Task: estimate the r2SCAN+rVV10 result for Ru3Bi5 (R-3m).
Answer: density 10.11 g/cm³, energy above competing phases 308 meV/atom, cohesive energy 3.79 eV/atom and states at Fermi level 0.81 per eV per atom

Task: estimate the r2SCAN+rVV10 result for BiRuO4 (Pna21).
Answer: density 8.33 g/cm³ and cohesive energy 4.69 eV/atom

Task: estimate the DFT-r2SCAN result for Mn2HgCd (I4/mmm).
Answer: density 9.75 g/cm³, energy above competing phases 52 meV/atom, cohesive energy 1.95 eV/atom and states at Fermi level 0.44 per eV per atom

Q: What does DFT-r2SCAN give for Co2Sn2Ge (P6/mmm)?
A: The density is 7.53 g/cm³, the energy above competing phases is 64 meV/atom, the cohesive energy is 3.95 eV/atom and the states at Fermi level is 0.29 per eV per atom.

Task: estimate the r2SCAN+rVV10 result for Cu2Hg2SiSe5 (C2221).
Answer: density 6.77 g/cm³, energy above competing phases 9 meV/atom, cohesive energy 3.12 eV/atom and states at Fermi level 0.00 per eV per atom

Q: What does DFT-r2SCAN give for CaPd2SeO6 (P21/c)?
A: The density is 5.22 g/cm³, the energy above competing phases is 65 meV/atom, the cohesive energy is 4.24 eV/atom and the states at Fermi level is 0.12 per eV per atom.

Task: estimate the DFT-r2SCAN result for Ca3SeF4 (R-3m).
Answer: density 3.47 g/cm³, energy above competing phases 44 meV/atom and cohesive energy 5.26 eV/atom

Task: estimate the DFT-r2SCAN result for CoGe7 (R-3m).
Answer: density 6.00 g/cm³, energy above competing phases 40 meV/atom, cohesive energy 3.97 eV/atom and states at Fermi level 0.13 per eV per atom

Task: estimate the DFT-r2SCAN result for ZrCo2Ag (P3).
Answer: density 8.83 g/cm³, energy above competing phases 80 meV/atom, cohesive energy 4.61 eV/atom and states at Fermi level 0.65 per eV per atom

Task: estimate the DFT-r2SCAN result for GeS2 (I-42d).
Answer: density 3.13 g/cm³, energy above competing phases 7 meV/atom and cohesive energy 3.66 eV/atom
Experimentally, GeS2 (orthorhombic, Fdd2) has a density of 2.94 g/cm³ (single crystal). Experimentally, GeS2 (phase not stated) has a cohesive energy of 3.63 eV per atom (heats of formation).

Task: estimate the DFT-r2SCAN result for LaYTiO5 (Pnma).
Answer: density 5.92 g/cm³, energy above competing phases 58 meV/atom and cohesive energy 7.02 eV/atom

Q: What does r2SCAN+rVV10 give for Mn2Sn (P4/nmm)?
A: The density is 6.85 g/cm³, the cohesive energy is 3.52 eV/atom and the states at Fermi level is 0.345 per eV per atom.

Q: What does DFT-r2SCAN give for Ba3TiN3 (P63/m)?
A: The density is 4.91 g/cm³, the energy above competing phases is 185 meV/atom and the cohesive energy is 4.55 eV/atom.

Q: What does r2SCAN+U+rVV10 give for Cu3FeGaRh3O9 (P3m1)?
A: The density is 6.62 g/cm³ and the energy above competing phases is 44 meV/atom.

Task: estimate the DFT-r2SCAN result for AlSi3 (Pmma).
Answer: density 2.40 g/cm³, energy above competing phases 54 meV/atom, cohesive energy 4.35 eV/atom and states at Fermi level 0.11 per eV per atom

Q: What does r2SCAN+rVV10 give for PNO5 (I-4)?
A: The density is 2.24 g/cm³, the energy above competing phases is 56 meV/atom and the cohesive energy is 4.36 eV/atom.

Q: What does r2SCAN+U give for Ca2Cu5CoO8 (P-4m2)?
A: The density is 5.61 g/cm³ and the energy above competing phases is 30 meV/atom.

Task: estimate the r2SCAN+rVV10 result for TeSO (P1).
Answer: density 4.39 g/cm³, energy above competing phases 60 meV/atom, cohesive energy 3.35 eV/atom and states at Fermi level 0.06 per eV per atom

Task: estimate the DFT-r2SCAN result for Hf2TaC (P-3m1).
Answer: density 13.60 g/cm³, energy above competing phases 200 meV/atom, cohesive energy 7.46 eV/atom and states at Fermi level 0.88 per eV per atom

Task: estimate the r2SCAN+U result for Mg3NiFe2O4(BO3)2 (Pbam).
Answer: density 4.12 g/cm³ and energy above competing phases 8 meV/atom

Q: What does DFT-r2SCAN give for NaMn2PtAs (P4/nmm)?
A: The density is 7.43 g/cm³, the energy above competing phases is 79 meV/atom, the cohesive energy is 3.85 eV/atom and the states at Fermi level is 0.40 per eV per atom.

Task: estimate the r2SCAN+rVV10 result for Li4BaTe3 (R-3m).
Answer: density 4.06 g/cm³, energy above competing phases 14 meV/atom and cohesive energy 3.42 eV/atom

Q: What does r2SCAN+rVV10 give for Nd2Pd3Sb4 (Pnma)?
A: The density is 8.72 g/cm³, the energy above competing phases is 34 meV/atom and the states at Fermi level is 0.41 per eV per atom.

Task: estimate the DFT-r2SCAN result for GeRuO3 (Cm).
Answer: density 7.32 g/cm³, energy above competing phases 54 meV/atom, cohesive energy 5.13 eV/atom and states at Fermi level 0.26 per eV per atom